We ran HSE on a substitutional Sn impurity at the In site (site 2 of 2) in Sc₁₂ZnIn₃ [#123] (substitution level 1/6) (remark: doubtful: it includes the strain energy of another functional's geometry) and found that its substitution energy is -0.47 eV.